Computed values

Crystal  Space group  Theory  Result
CsPd₃Bi₂  I4mm  r2SCAN+rVV10  net spin moment 0.0 μ_B/atom
Zr-segregated Σ5(310) GB in Ni  -  PBE  grain-boundary energy γGB -0.318 J m⁻²; solute segregation energy -1.95 eV per solute; embrittlement potency -0.920 eV per solute; E_seg of the least bound solute -1.95 eV
K2BaTe2  C2/m  r2SCAN+rVV10  formation energy per atom -1.5 eV atom⁻¹
alpha-CdSO₄  Pmn2₁  PBE  net spin moment 0.0 μ_B/atom